| compound | space group | theory | remark | formation energy per atom [eV atom⁻¹] |
|---|---|---|---|---|
| Ag2MgS2 | P21/c | PBEsol | - | -0.5 |
| Sr3MnFeO7 | Cmmm | r²SCAN+rVV10 | doubtful: it includes the strain energy of another functional's geometry | -2.6 |
| MgCd2ZnSe4 | P-42m | LDA | - | -0.7 |
| Be3CdHg3S7 | R3m | r2SCAN | - | -0.6 |
| TiHf5NiPt | Pmm2 | optB86b-vdW | doubtful: it includes the strain energy of another functional's geometry | -0.3 |
| SrFe2O4 | Imma | r2SCAN | - | -1.9 |
| ZrTaTi2V2Ru2 | P-4m2 | MS-PBEl | doubtful: it includes the strain energy of another functional's geometry | -0.3 |
| Zr5TaGe4 | P4/m | GAM | - | -0.7 |
| CsBrF2 | R-3m | r2SCAN | - | -1.9 |
| Nb2Cr3Ru | R-3m | RPA@PBEsol | doubtful: it includes the strain energy of another functional's geometry | -0.1 |
| ZrSn2S6 | P-31c | PET-OMat-S+D3(BJ) (machine-learned potential) | - | -0.9 |
| Mg2Hg2S3Te | R3m | PBEsol | - | -0.6 |
| Nb2InSn3 | Fdd2 | rMS-RPBEl | doubtful: it includes the strain energy of another functional's geometry | -0.1 |
| C26H16Te2 | P2/c | rVV10 | - | 0.0 |
| Ti2N2O | P-3m1 | MACE-MPA-0 (machine-learned potential) | - | -1.8 |
| Au4ZrS4 | I-42m | SevenNet-0 (machine-learned potential) | - | -0.3 |